First-principles data

Q: What does r2SCAN+rVV10 give for a substrate-free HfO2 film with a thickness of 6 cation layers, cut parallel to the (001) plane of the polar Pca21 crystal (c as polar axis, both surfaces F-substituted, each with 2 × (2 F for one O) per 26 Å², P+ and P− faces as cut) (remark: not checked against measurements; the film left that phase as it relaxed, and what it became depends on the search)?
A: The surface excess stress per side of the slab, parallel to the 5.01 Å cell axis (negative if compressive) is -6.75 N/m, the surface excess stress per side of the slab, at right angles to the 5.01 Å cell axis (negative if compressive) is -6.03 N/m and the magnitude of the excess shear stress per face along the 5.01 Å cell edge is 0.02 N/m.